Calculations on MoNS (space group R-3m) with r2SCAN+rVV10 yield a calculated Eg (direct) of 1.78 eV.